Task: estimate the DD-RSH-CAM result for Zn on Al's site in InAl3As4 (P-43m) (an ordered alloy).
Answer: distance from the Zn atom to its nearest neighbour, As (charge 0) 2.48 Å, displacement of the Zn atom from the lattice site (charge 0) 0.08 Å, distance from the Zn atom to its nearest neighbour, As (charge -1) 2.49 Å and displacement of the Zn atom from the lattice site (charge -1) 0.00 Å